[TASK on r²SCAN geometries] substitutionally Mo-doped Zn2SnO4 (P4122) (12.5% of Sn sites, 1.5×10²¹ cm⁻³), non-SOC calculation, ordered array of neutral impurities, host at its undoped r2SCAN lattice constants (remark: not checked against measurements): theoretical mean energy of the lowest majority-spin impurity band in the gap above the valence band edge = 1.92 eV, theoretical E_min(IB, majority spin) − E_VBM for the lowest in-gap impurity band = 1.82 eV, theoretical E_top − E_VBM of the lowest majority-spin in-gap impurity band = 2.01 eV, occupation of the lowest in-gap majority-spin impurity band = 100 %, localization on Mo of the lowest majority-spin impurity band in the gap = 73 %, Mo-neighbor weight of the lowest impurity band in the majority-spin gap = 17 %
[HSE06 on r²SCAN geometries] MgZnO2 (Pmc21) with 12.5% of the Zn sites occupied by Sb (2.6×10²¹ cm⁻³), ordered-alloy crystal, periodically repeated neutral dopant, fixed undoped r2SCAN cell, mirror-only (m) site, no spin–orbit coupling (remark: not checked against measurements; the host is distorted throughout the cell; another form is close in energy, and other methods may prefer it): theoretical mean energy of the lowest majority-spin impurity band in the gap above the valence band edge = 1.32 eV, theoretical E_min(IB, majority spin) − E_VBM for the lowest in-gap impurity band = 0.98 eV, theoretical E_top − E_VBM of the lowest majority-spin in-gap impurity band = 1.39 eV, occupation of the lowest in-gap majority-spin impurity band = 100 %, localization on Sb of the lowest majority-spin impurity band in the gap = 26 %, Sb-neighbor weight of the lowest impurity band in the majority-spin gap = 61 %
[DFT-r2SCAN] MgZnO2 (Pmc21) with 12.5% of the Mg sites occupied by Mo (2.6×10²¹ cm⁻³), ordered alloy, periodic array of neutral dopants, at the undoped r2SCAN lattice, site symmetry 1, no spin-orbit coupling (remark: not checked against measurements; the host is distorted throughout the cell; another form is close in energy, and other methods may prefer it): theoretical mean energy of the lowest majority-spin impurity band in the gap above the valence band edge = 1.90 eV, theoretical E_min(IB, majority spin) − E_VBM for the lowest in-gap impurity band = 1.65 eV, theoretical E_top − E_VBM of the lowest majority-spin in-gap impurity band = 2.14 eV, occupation of the lowest in-gap majority-spin impurity band = 100 %, localization on Mo of the lowest majority-spin impurity band in the gap = 61 %, Mo-neighbor weight of the lowest impurity band in the majority-spin gap = 18 %
[TASK on r²SCAN geometries] MgZnO2 (Pmc21) with 6.25% of the Mg sites occupied by Mo (1.3×10²¹ cm⁻³), ordered alloy, periodic array of neutral dopants, at the undoped r2SCAN lattice, site symmetry 1, no spin-orbit coupling (remark: not checked against measurements; another form is close in energy, and other methods may prefer it; its carriers are neither clearly free nor bound): theoretical mean energy of the lowest majority-spin impurity band in the gap above the valence band edge = 2.49 eV, theoretical E_min(IB, majority spin) − E_VBM for the lowest in-gap impurity band = 2.48 eV, theoretical E_top − E_VBM of the lowest majority-spin in-gap impurity band = 2.49 eV, occupation of the lowest in-gap majority-spin impurity band = 100 %, localization on Mo of the lowest majority-spin impurity band in the gap = 79 %, Mo-neighbor weight of the lowest impurity band in the majority-spin gap = 15 %